Calculated properties

- B17H17S2 [P-1]: r2SCAN+rVV10 n-type DOS effective mass 5.4 m0, CB effective density of states at room temperature 3.1e+20 per cm³, energy difference between the first and second conduction bands 0.06 eV, effective hole mass 6.6 m0, m*_DOS,h 5.8 m0, hole effective density of states (Nv) at room temperature 3.5e+20 per cm³
- Bi2CmTiNbO9 [P21]: r²SCAN magnitude of the Cm spin magnetic moment with spin-orbit coupling 6.21 Bohr magnetons
- C18H24FeN14O6 [R-3]: HSE calculated electronic band gap 3.14 eV
- CaPdSb2 [Cmcm], 121Sb Mössbauer spectrum: r2SCAN+rVV10 site-averaged isomer shift δ_IS (rel. to InSb) -0.57 mm/s
- CeNi2Sb2 [P4/nmm]: r²SCAN orbital-resolved DOS at E_F for Ce 5d (eV⁻¹ per Ce atom) 0.37, orbital-resolved DOS at E_F for Ce 4f (eV⁻¹ per Ce atom) 0.55, orbital-resolved DOS at E_F for Ni 3d (eV⁻¹ per Ni atom) 0.44, orbital-resolved DOS at E_F for Sb 5s (eV⁻¹ per Sb atom) 0.027, orbital-resolved DOS at E_F for Sb 5p (eV⁻¹ per Sb atom) 0.24
- NiIrPt2 [R3m]: r²SCAN Ni 3d electron count per atom (filled states) 8.7, E_F-referenced center of mass of the occupied Ni 3d partial DOS -2.14 eV, Ir 5d electron count per atom (filled states) 7.9, E_F-referenced center of mass of the occupied Ir 5d partial DOS -3.51 eV, Pt 5d electron count per atom (filled states) 8.9, E_F-referenced center of mass of the occupied Pt 5d partial DOS -3.66 eV
- Sc2Mn12GaGe11 [P-6m2]: r²SCAN net magnetic moment μ 0.02 μB per atom
- PaTeI2 [Cm]: r2SCAN+rVV10 electron effective mass 11.00 m0
- Cs2MnSnS4 [Fddd]: r2SCAN+rVV10 size of the spin moment per manganese atom with spin-orbit interaction included 4.19 Bohr magnetons
- BaAg2GaTe4 [I-42m]: r2SCAN+rVV10 absorption cross section per unit volume of a small sphere in water from 400 to 700 nm 7.4 μm²/μm³, absorption cross section per unit volume of a small sphere in water from 700 to 1350 nm 4.8 μm²/μm³
- ZrPd12In3 [P4/mmm]: r²SCAN average Bader charge of Zr 1.83 e, average Bader charge of Pd -0.36 e, average Bader charge of In 0.84 e
- KNa2HfCl8 [P2/m]: r2SCAN+rVV10 formation energy -1.99 eV atom⁻¹